First-principles data

ordered BeHg₀.₅Zn₀.₅Se₂ (#156) by r²SCAN (remark: without LO-TO splitting) -> top zone-centre optical mode 545 cm⁻¹
Hg₂Cd₃MgS₆ (#156), uniaxial strain ∥ [112̄0]: +0.8% by r²SCAN (remark: without LO-TO splitting) -> top zone-centre optical mode 364 cm⁻¹
ordered Hg₀.₇₅Zn₀.₂₅S₀.₅Se₀.₅ (#35) by PET-OMAD-S (machine-learned potential) (remark: without LO-TO splitting) -> top zone-centre optical mode 275 cm⁻¹
Cd₂Ir₃Zr₂ (#166), uniaxial strain ∥ [11̄00]: +1.2% by r²SCAN (remark: without LO-TO splitting) -> top zone-centre optical mode 200 cm⁻¹
AlKSeTe (#24), ε = +3.6% along [010], all other strain components zero by PBEsol (remark: without LO-TO splitting) -> top zone-centre optical mode 368 cm⁻¹
Pd3Ag (Pm-3m) by EAM (force field) (remark: without LO-TO splitting) -> top zone-centre optical mode 206 cm⁻¹
HgZnSe2 (P63mc) by PET-OMAD-S (machine-learned potential) (remark: without LO-TO splitting) -> top zone-centre optical mode 226 cm⁻¹
MnNi3S4 (P-43m), -0.75% biaxial strain in the (110) plane by PBEsol (remark: without LO-TO splitting) -> top zone-centre optical mode 441 cm⁻¹